First-principles data

Crystal; Space group; Functional; Remark; Hole mass (harmonic mean over directions) [m_e]
rhombohedral CdGeO3; R-3c, no. 167; DFT (LDA); -; 1.872
orthorhombic Sr2Ag2TeSBr2; Imma, no. 74; DFT-r2SCAN; -; 0.698
tetragonal LiSr4TaNb2O12; I4/mmm, no. 139; DFT-PBEsol; doubtful; 1.257
rhombohedral Sr4Pb4S4TeSe3; R3m, no. 160; WC; -; 0.387